Simulation summary

Q: What does ωB97M-V/SMD//B3LYP-D4 give for the wet-etch step in which HCl(aq) cleaves the Ga-O bond of Ga(OH)$_{2}$(H$_{2}$O)-OZn(OH)(H$_{2}$O)$_{2}$ (a cluster standing in for IGZO, ITO or another oxide of In, Ga, Zn or Sn) (pathway with the new ligand coordinating to the metal first, 3 additional explicit waters, preformed etchant complex at 1 mol/L) (remark: this method missed its lab check; the change with temperature is unreliable; the metal has fewer neighbors than in many solids, so may react far more easily than its film; the metal may hold too few waters; ωB97M-V's barriers on metals are below measured ones; forms with a further bridge, which can be much lower, were left out)?
A: The ΔG‡(80 °C, largest rise from reactants or any earlier minimum) is 52.3 kJ mol⁻¹ and the base-10 logarithm of the per-bond Eyring rate in s⁻¹ at 80 °C and a pre-associated etchant concentration of 1 mol L⁻¹ is 5.1.

Task: estimate the ωB97M-V/SMD//B3LYP-D4 result for Si-O bond breaking by aqueous F⁻/NH$_{4}$⁺ etchant in the Si(CH$_{3}$)$_{2}$(OH)-OSi(OH)$_{3}$ cluster model of low-k carbon-doped oxide (3 additional explicit water molecules, 1 M preassociated etchant, associative pathway) (remark: this method missed its lab check; the change with temperature is unreliable).
Answer: ΔG‡(80 °C, largest rise from reactants or any earlier minimum) 81.6 kJ mol⁻¹ and base-10 logarithm of the per-bond Eyring rate in s⁻¹ at 80 °C and a pre-associated etchant concentration of 1 mol L⁻¹ 0.8